Simulation summary

1. Mo(110) (clean surface), reaction MoOCl4 → MoOCl3* + Cl* at a full inhibitor layer of trimethoxy(propyl)silane (bound by Si(nPr)(OMe)3 → SiC5H13O2* + CH2O* + ½ H2; 2.0 per nm²), less one molecule per cell,, surface cell area 1.54 nm²: rev-vdW-DF2//r²SCAN+rVV10 (remark: not checked against measurements) ΔEr for forming the adsorbed products from the non-interacting reactants -6.92 eV
2. AlHF* dissociation to AlH* + F* at the (0001) surface of ruthenium: RPBE//rev-vdW-DF2 (remark: this method puts whole depositions too far uphill) reaction energy with each species adsorbed separately 2.03 eV